Computed values

| Compound | Space group | Functional | Result |
|---|---|---|---|
| Sb3NS3 | P63/m | r2SCAN+rVV10 | quadrupole coupling size (N) 2.65 MHz; highest NQR line (N) 1.98 MHz; field gradient Vzz (S) -6.72 ×10²¹ V/m²; field gradient's asymmetry (S) 0.57; quadrupole coupling size (S) 11.3 MHz; highest NQR line (S) 5.93 MHz |
| Rb2CuAsO4 | P21/m | DFT (r2SCAN) | quadrupole coupling size (As) 51.0 MHz; highest NQR line (As) 28.1 MHz |